DFT results

Calculations on a sheet of Sb6S2Se2Te5 [C2/m] (1 layer) with GAM yield a computed direct band gap of 0.848 eV.
With HISS, we obtain for a (11-20) surface slab of In2Ga2P3As (ca. 10 Å thick, in the ordered crystal's own setting, outermost As sites occupied by Sb) a computed direct band gap of 2.127 eV.